Simulation summary

Task: estimate the r2SCAN, from the optical spectrum result for TaGe2 in P6222 (wavelength: 633, thickness: 10).
Answer: plasma frequency of the Drude term 3.83 eV

Q: What does r2SCAN, from the optical spectrum give for intermetallic K8Na6Cu30Au15 in P4/mmm, #123 (wavelength: 633, thickness: 10)?
A: The plasma frequency of the Drude term is 4.00 eV.

Task: estimate the r2SCAN, from the optical spectrum result for intermetallic Np2Fe3Co in P63/mmc, #194.
Answer: plasma frequency of the Drude term 2.83 eV

Q: What does r2SCAN+rVV10, from the optical spectrum give for yttrium manganese telluride (Y2MnTe7) in Cmcm, #63?
A: The plasma frequency of the Drude term is 5.34 eV.

Task: estimate the r2SCAN, from the optical spectrum result for copper nickel fluoride (CuNi8F24) in Pmmm, #47 (wavelength: 555, thickness: 200).
Answer: plasma frequency of the Drude term 2.11 eV

Q: What does r2SCAN, from the optical spectrum give for palladium lead telluride (Pd2Pb5Te2) in R-3m, #166?
A: The plasma frequency of the Drude term is 4.28 eV.

Task: estimate the r2SCAN+rVV10, from the optical spectrum result for Sr3YO4 in C2/m.
Answer: plasma frequency of the Drude term 3.87 eV

Q: What does r2SCAN, from the optical spectrum give for palladium zinc sulfide (Pd5ZnS) in P4/mmm, #123?
A: The plasma frequency of the Drude term is 2.87 eV.

Q: What does r2SCAN, from the optical spectrum give for Mg3Hf5N8 in R-3m?
A: The plasma frequency of the Drude term is 4.85 eV.

Q: What does PBEsol, from the optical spectrum give for lithium magnesium gallium oxide (LiMgGa10O16) in C2221, #20 (wavelength: 633, thickness: 10)?
A: The plasma frequency of the Drude term is 2.56 eV.

Task: estimate the r2SCAN, from the optical spectrum result for SrTm5MgS8 in Immm.
Answer: plasma frequency of the Drude term 4.05 eV

Task: estimate the r2SCAN, from the optical spectrum result for calcium thorium phosphide (Ca2Th4P5) in P-3m1, #164.
Answer: plasma frequency of the Drude term 3.13 eV